First-principles data

Q: What does HSE give for interstitial As in HfZrO4 (P21) (an ordered alloy) (remark: a lower state may be missing; this method missed its lab check)?
A: The highest stable charge state is 5 e.

Task: estimate the DD-RSH-CAM result for Ni on the C site in 4H-SiC (lattice site of multiplicity 2 and Wyckoff letter a, bonded to 4 Si, bond lengths averaging 1.89 Å) (remark: this method missed its lab check).
Answer: highest stable charge state 2 e